Computed values

compound, space group, functional, result
CaIrZnGa, Cmc2_1, r2SCAN meta-GGA, stiffness matrix element C11 131 GPa; stiffness matrix element C12 33.3 GPa; stiffness matrix element C13 79.7 GPa; stiffness matrix element C22 80.8 GPa; stiffness matrix element C23 25.5 GPa; stiffness matrix element C33 91.3 GPa
Li2PbMg3O6, C2/m, r2SCAN meta-GGA, stiffness matrix element C11 256 GPa; stiffness matrix element C12 64.7 GPa; stiffness matrix element C13 51.9 GPa; stiffness matrix element C22 264 GPa; stiffness matrix element C23 58.8 GPa; stiffness matrix element C33 297 GPa
trirutile NiTa2O6, -, r²SCAN+U, stiffness matrix element C11 268 GPa; stiffness matrix element C12 178 GPa; stiffness matrix element C13 153 GPa; stiffness matrix element C33 407 GPa; stiffness matrix element C44 89.5 GPa; stiffness matrix element C66 197 GPa
Ag2GeTe3, Cc, r²SCAN+rVV10, stiffness matrix element C11 53.4 GPa; stiffness matrix element C12 26.1 GPa; stiffness matrix element C13 22.8 GPa; stiffness matrix element C22 71.1 GPa; stiffness matrix element C23 27.9 GPa; stiffness matrix element C33 62.2 GPa
NiPt8Al2, C2/m, r2SCAN meta-GGA, stiffness matrix element C46 -1.0 GPa
Ba3Zn4Ga2, C2/m, r2SCAN meta-GGA, stiffness matrix element C44 11.7 GPa; stiffness matrix element C55 10.2 GPa; stiffness matrix element C66 9.2 GPa; stiffness matrix element C15 -3.6 GPa; stiffness matrix element C25 1.8 GPa; stiffness matrix element C35 -0.1 GPa
Y6GeAs2Te3, C2/m, r²SCAN+rVV10, stiffness matrix element C11 134 GPa; stiffness matrix element C12 35.5 GPa; stiffness matrix element C13 49.5 GPa; stiffness matrix element C22 134 GPa; stiffness matrix element C23 49.7 GPa; stiffness matrix element C33 115 GPa
CuGa4AlTe8, P-42m, r²SCAN+rVV10, stiffness matrix element C11 58.9 GPa; stiffness matrix element C12 32.7 GPa; stiffness matrix element C13 27.6 GPa; stiffness matrix element C33 57.9 GPa; stiffness matrix element C44 29.2 GPa; stiffness matrix element C66 34.8 GPa